Simulation summary

With r²SCAN, we obtain for Al substituting for Cu at the coincidence interface of Al-terminated θ-CuAl2(001) with TiN(001) (antisite areal density 1/0.72 nm⁻², 1:4 coincidence-site supercell, twisted by 0°, with 0.3% and 0.3% strain on TiN) (remark: this method missed its lab check; an idealized interface, with no sites tried inside the TiN) a ΔW_sep per antisite (Rice–Wang), antisite on the CuAl2 fracture surface, negative if embrittling of -0.29 eV and a change in the work of separation per unit area, antisite atom on the CuAl2 fracture surface of -0.06 J/m^2.

Calculations on Ru in place of Al at the RuAl(110) / 3C-SiC(111) (Si-terminated) coincidence interface (antisite areal density 1/1.64 nm⁻², 13:20 coincidence-site supercell, twisted by 16.1°, with 0.8% and -1.3% strain on SiC) with r²SCAN (remark: this method missed its lab check; an idealized interface, with no sites tried inside the SiC; the host has moments that may be an artifact; includes a transfer of charge that parted faces wouldn't have) yield a ΔW_sep per antisite (Rice–Wang), antisite on the SiC fracture surface, negative if embrittling of 2.32 eV and a change in the work of separation per unit area, antisite atom on the SiC fracture surface of 0.23 J/m^2.

With RPBE, we obtain for Co substituting for Si at the B20 CoSi(001)/N-terminated TiN(111) coincidence interface (antisite areal density 1/1.15 nm⁻², 6:15 coincidence-site supercell, twisted by 0°, with 1.5% and -2.4% strain on TiN) (remark: the same calculation in r2SCAN missed its lab check; an idealized interface, with no sites tried inside the TiN; the host has moments that may be an artifact; the interface was relaxed in a higher electronic state) a ΔW_sep per antisite (Rice–Wang), antisite on the CoSi fracture surface, negative if embrittling of 0.55 eV.

With r²SCAN, we obtain for Al substituting for Cu at the coincidence interface of Al-terminated θ-CuAl2(001) with Ti(0001) (one antisite atom per 1.08 nm², matched at 3:15 surface cells, rotated by 15°, Ti strained by 0.1% and -3.6%) (remark: this method missed its lab check; an idealized interface, with no sites tried inside the Ti; the partner has distorted; the host has moments that may be an artifact; the interface was relaxed in a higher electronic state; the conductor would break within itself first) a ΔW_sep per antisite (Rice–Wang), antisite on the CuAl2 fracture surface, negative if embrittling of 0.32 eV and a change in the work of separation per unit area, antisite atom on the CuAl2 fracture surface of 0.05 J/m^2.

Calculations on Si substituting for Co at the coincidence interface of B20 CoSi(001) with Ta-terminated WC-type TaN(0001) (antisite areal density 1/1.54 nm⁻², 8:21 coincidence-site supercell, twisted by 0°, with -0.5% and -1.5% strain on TaN) with RPBE (remark: the same calculation in r2SCAN missed its lab check; an idealized interface, with no sites tried inside the TaN; the interface was relaxed in a higher electronic state; the host has moments that may be an artifact; the conductor would break within itself first) yield a ΔW_sep per antisite (Rice–Wang), antisite on the CoSi fracture surface, negative if embrittling of -0.65 eV.

With PBEsol, we obtain for theta-phase CuAl2, (101)[010] symmetric tilt GB, Cu on Al site (boundary-plane supercell of 0.92 nm² containing one antisite atom) (remark: not checked against measurements; a lower structure of the clean boundary exists) a Rice-Wang strengthening energy per antisite atom (positive = strengthening, negative = embrittling), antisite atom at its most stable site on either fracture surface of 0.46 eV.

Calculations on Si substitution for Ti at the (131) TB of C54 TiSi2 (one antisite atom per 0.73 nm², with a the shortest axis and c the longest) with PBEsol (remark: not checked against measurements) yield an embrittling potency per antisite atom in the Rice-Wang model, in the sign convention negative = embrittler and positive = cohesion enhancer, antisite atom not moved from its as-cleaved site of -0.39 eV.

Calculations on substitutional Al on the Ni site at the Σ3 (112)[1-10] symmetric tilt grain boundary of CsCl-type NiAl (boundary-plane supercell of 0.80 nm² containing one antisite atom) with r²SCAN (remark: not checked against measurements) yield a Rice-Wang strengthening energy per antisite atom (positive = strengthening, negative = embrittling), antisite atom at its most stable site on either fracture surface of -1.27 eV, an areal change in work of separation, antisite atom at its most stable site on either fracture surface of -0.25 J/m^2 and a free-surface segregation energy of an antisite atom in NiAl, segregated to its energetically preferred site on either fracture surface (negative if bound) of -1.77 eV.

With r²SCAN, we obtain for Al substituting for Cu at the metastable form of the coincidence interface of Al-terminated θ-CuAl2(001) with N-terminated WC-type TaN(0001) (antisite areal density 1/1.08 nm⁻², 3:15 coincidence-site supercell, twisted by 15°, with 0.1% and -3.7% strain on TaN) (remark: this method missed its lab check; an idealized interface, with no sites tried inside the TaN; the clean interface may be only metastable; a lower structure may exist; the fracture surfaces are metastable; the conductor would break within itself first) a ΔW_sep per antisite (Rice–Wang), antisite on the CuAl2 fracture surface, negative if embrittling of 0.02 eV and a change in the work of separation per unit area, antisite atom on the CuAl2 fracture surface of 0.00 J/m^2.

With RPBE, we obtain for Mo substituting for Si at the coincidence interface of tetragonal MoSi2(110) with TiN(001) (one antisite atom per 1.06 nm², matched at 6:12 surface cells, rotated by 1.7°, TiN strained by 2.7% and -3.8%) (remark: the same calculation in r2SCAN missed its lab check; an idealized interface, with no sites tried inside the TiN) a ΔW_sep per antisite (Rice–Wang), antisite on the MoSi2 fracture surface, negative if embrittling of 1.06 eV.

With r²SCAN, we obtain for Ti substituting for Si at the coincidence interface of C54 TiSi2(001) with Ru(0001) (one antisite atom per 0.79 nm², matched at 1:3 surface cells, rotated by 29.9°, Ru strained by 2% and 1.4%, with a the shortest axis and c the longest) (remark: this method missed its lab check; an idealized interface, with no sites tried inside the Ru; the conductor would break within itself first) a ΔW_sep per antisite (Rice–Wang), antisite on the TiSi2 fracture surface, negative if embrittling of -0.79 eV and a change in the work of separation per unit area, antisite atom on the TiSi2 fracture surface of -0.16 J/m^2.

With PBEsol, we obtain for Si substituting for Ni at the metastable form of the coincidence interface of Si-terminated NiSi2(111) with N-terminated TiN(111) (antisite areal density 1/0.88 nm⁻², 7:12 coincidence-site supercell, twisted by 10.9°, with -2.8% and -2.8% strain on TiN) (remark: the same calculation in r2SCAN missed its lab check; an idealized interface, with no sites tried inside the TiN; the clean interface may be only metastable; the conductor would break within itself first; the fracture surfaces are metastable) a ΔW_sep per antisite (Rice–Wang), antisite on the NiSi2 fracture surface, negative if embrittling of -0.60 eV.

Calculations on Sc substituting for Al at the metastable form of the coincidence interface of Al3Sc(111) with N-terminated wurtzite AlN(000-1) (antisite areal density 1/1.16 nm⁻², 4:13 coincidence-site supercell, twisted by 13.9°, with 3.2% and 3.2% strain on AlN) with RPBE (remark: the same calculation in r2SCAN missed its lab check; an idealized interface, with no sites tried inside the AlN; the clean interface may be only metastable; the fracture surfaces are metastable; a lower, rearranged form isn't counted; the conductor would break within itself first) yield a ΔW_sep per antisite (Rice–Wang), antisite on the Al3Sc fracture surface, negative if embrittling of 0.29 eV.

With PBEsol, we obtain for Si substituting for Mo at the coincidence interface of tetragonal MoSi2(110) with Ti(0001) (one antisite atom in 0.71 nm², cells matched 4:9 at the surfaces, in-plane twist 0.1°, Ti strains 2.8% and 2.5%) (remark: the same calculation in r2SCAN missed its lab check; an idealized interface, with no sites tried inside the Ti; a lower, rearranged form isn't counted; the conductor would break within itself first) a ΔW_sep per antisite (Rice–Wang), antisite on the MoSi2 fracture surface, negative if embrittling of 0.13 eV.

Calculations on Ru_Al at the Σ5 (310)[001] STGB of CsCl-type RuAl (boundary-plane supercell of 0.84 nm² containing one antisite atom) with RPBE (remark: not checked against measurements) yield an embrittling potency per antisite atom in the Rice-Wang model, in the sign convention negative = embrittler and positive = cohesion enhancer, antisite atom not moved from its as-cleaved site of 1.07 eV.

Calculations on Al substituting for Ir at the coincidence interface of IrAl(110) with Ta-terminated WC-type TaN(0001) (one antisite atom per 1.14 nm², matched at 9:16 surface cells, rotated by 5.9°, TaN strained by -0.4% and -4.2%) with r²SCAN (remark: this method missed its lab check; an idealized interface, with no sites tried inside the TaN; the host has moments that may be an artifact; the conductor would break within itself first) yield a ΔW_sep per antisite (Rice–Wang), antisite on the TaN fracture surface, negative if embrittling of -0.22 eV and a change in the work of separation per unit area, antisite atom on the TaN fracture surface of -0.03 J/m^2.

Calculations on Sc substituting for Al at the Σ3 (112)[1-10] symmetric tilt grain boundary in L12 Al3Sc (one antisite atom per 1.64 nm²) with r²SCAN (remark: not checked against measurements; the host has moments that may be an artifact; the cut leaves faces that lie above the crystal's plain ones) yield an embrittling potency per antisite atom in the Rice-Wang model, in the sign convention negative = embrittler and positive = cohesion enhancer, antisite atom not moved from its as-cleaved site of 1.19 eV, a change in the work of separation per area (antisite atom left where the cleavage finds it) of 0.12 J/m² and a free-surface segregation energy from a substitutional site in bulk Al3Sc (negative if bound) (antisite atom left where the cleavage finds it) of -0.70 eV.

Calculations on Ti substituting for Si at the coincidence interface of C54 TiSi2(001) with Si-terminated 3C-SiC(111) (one antisite defect in every 0.59 nm², 3:7 surface cells coincident, 10.7° twist, SiC lattice strained by 1.6% and 1%, axes ordered from a (shortest) to c (longest)) with RPBE (remark: the same calculation in r2SCAN missed its lab check; an idealized interface, with no sites tried inside the SiC; includes a transfer of charge that parted faces wouldn't have) yield a ΔW_sep per antisite (Rice–Wang), antisite on the SiC fracture surface, negative if embrittling of 1.36 eV.

With PBEsol, we obtain for Mo substituting for Si at the coincidence interface of tetragonal MoSi2(110) with Si-terminated 3C-SiC(111) (antisite areal density 1/0.71 nm⁻², 4:9 coincidence-site supercell, twisted by 0.1°, with -2% and -2.3% strain on SiC) (remark: the same calculation in r2SCAN missed its lab check; an idealized interface, with no sites tried inside the SiC) a ΔW_sep per antisite (Rice–Wang), antisite on the MoSi2 fracture surface, negative if embrittling of 0.55 eV.

Calculations on Co substituting for Si at the coincidence interface of B20 CoSi(001) with Ru(0001) (one antisite atom in 0.96 nm², cells matched 5:15 at the surfaces, in-plane twist 11.6°, Ru strains 2.5% and -1.4%) with r²SCAN (remark: this method missed its lab check; an idealized interface, with no sites tried inside the Ru; the host has moments that may be an artifact; the interface was relaxed in a higher electronic state; the conductor would break within itself first) yield a ΔW_sep per antisite (Rice–Wang), antisite on the CoSi fracture surface, negative if embrittling of 0.33 eV and a change in the work of separation per unit area, antisite atom on the CoSi fracture surface of 0.06 J/m^2.

With PBEsol, we obtain for Al replacing Ni at the coincidence interface between NiAl(110) and Ru(0001) (one antisite atom in 0.93 nm², cells matched 8:15 at the surfaces, in-plane twist 30°, Ru strains -0.2% and -2.2%) (remark: the same calculation in r2SCAN missed its lab check; an idealized interface, with no sites tried inside the Ru; the conductor would break within itself first) a Rice–Wang ΔW_sep per antisite atom, antisite on the Ru fracture surface (negative = embrittling) of 0.37 eV.

Calculations on Al in place of Sc at the Al3Sc(111) / TaN(0001) (WC-type, N-terminated) coincidence interface (antisite areal density 1/0.87 nm⁻², 1:4 coincidence-site supercell, twisted by 0°, with -1.6% and -1.6% strain on TaN) with PBEsol (remark: the same calculation in r2SCAN missed its lab check; an idealized interface, with no sites tried inside the TaN; the conductor would break within itself first; the fracture surfaces are metastable) yield a ΔW_sep per antisite (Rice–Wang), antisite on the TaN fracture surface, negative if embrittling of -1.30 eV.

Calculations on Si substituting for Mo at the coincidence interface of tetragonal MoSi2(110) with N-terminated WC-type TaN(0001) (one antisite atom per 0.71 nm², matched at 4:9 surface cells, rotated by 0.1°, TaN strained by 2.8% and 2.5%) with RPBE (remark: the same calculation in r2SCAN missed its lab check; an idealized interface, with no sites tried inside the TaN; the fracture surfaces are metastable) yield a ΔW_sep per antisite (Rice–Wang), antisite on the MoSi2 fracture surface, negative if embrittling of -1.57 eV.

With r²SCAN, we obtain for Ti substituting for Si at the metastable form of the coincidence interface of C54 TiSi2(001) with N-terminated TiN(111) (one antisite defect in every 1.38 nm², 7:19 surface cells coincident, 4.2° twist, TiN lattice strained by -3.1% and -3.6%, axes ordered from a (shortest) to c (longest)) (remark: this method missed its lab check; an idealized interface, with no sites tried inside the TiN; the clean interface may be only metastable; the fracture surfaces are metastable; the host has moments that may be an artifact; the conductor would break within itself first) a ΔW_sep per antisite (Rice–Wang), antisite on the TiN fracture surface, negative if embrittling of -1.98 eV and a change in the work of separation per unit area, antisite atom on the TiN fracture surface of -0.23 J/m^2.